Calculated properties

monoclinic Pd-Ag compound Pd$_{4}$Ag$_{5}$ in C2/m, monoclinic / r2SCAN+SOC / density of states within about 0.4 eV of the Fermi level: 0.389 states/eV per atom
cubic chromium platinum nitride Cr$_{3}$PtN in Pm$\bar{3}$m, cubic / SCAN+rVV10 (remark: not the ground state; doubtful) / density of states within about 0.4 eV of the Fermi level: 1.206 states/eV per atom
La2Ir5Ni5 in Pmmm, Pt substituting for Ir (next to 4 Ir and 4 Ni), 1 in 10 / HSE03 / density of states within about 0.4 eV of the Fermi level: 0.612 states/eV per atom
tetragonal Ti-Rh compound Ti$_{2}$Rh in I4/mmm, tetragonal, substitutional Ca on the Rh site, Ca doping level: 20% / vdW-DF3-opt1 / density of states within about 0.4 eV of the Fermi level: 0.953 states/eV per atom